Formula  Space group  Case  Theory  Result
strontium nitride hydride  R-3m  +2.4% strain along [11-20], no Poisson relaxation  PBE+D4  E(ε) − E(0) 3.401 meV per atom; σ_uniaxial (tensile > 0) 2.392 GPa
ordered In0.5Ga0.5N  R-3m  (0001) in-plane biaxial strain of -2%  GFN1-xTB (tight binding)  E(ε) − E(0) 6.620 meV per atom; avg. in-plane stress (+ = tension) -4.353 GPa